{"compound": "OH-terminated α-cristobalite SiO2(101) with 4.9 single Si-OH groups per nm²", "system": "band of the O-H stretch of hydrogen-bonded OH bonded to Si (one mode per cell) at the reacting site before the step Hf-O-H* + SiMe3(NMe2) → Hf-O-SiMe3* + HNMe2 (earlier: HfCl4 binds at O-H and loses Cl as HCl, then H2O replaces the grafted group's Cl with OH, releasing HCl (three times)), 1.6 nm² cell", "method": "rev-vdW-DF2", "mean length of the stretching bonds [Å]": 0.997}